Simulation summary

Crystal	Space group	System	Functional	Result
tetragonal MgCaP(100) surface	I4/mmm, tetragonal	10.2 Å film	LDA	E_surf 1.13 J/m²
okayamalite (Ca₂B₂SiO₇)	-	-	HSE06	computed smallest direct gap 7.823 eV